DFT results

Formula; Symmetry; System; Method; Remark; Result
BNbC2; P3m1, trigonal; -; PBEsol; -; DOS within ~0.2 eV of EF 0.445 states/eV per atom
SrCo3O4; Pm-3m, cubic; -; PBE; -; net magnetization 1.12 μB per atom
Nb4Ga3Al; Pmmm, orthorhombic; -; rev-vdW-DF2; -; DOS within ~0.2 eV of EF 0.533 states/eV per atom
BVO4; I-4, tetragonal; uniaxial [110] strain of +1.6%; PBEsol; without LO-TO splitting; ω_max(Γ) 1089 cm⁻¹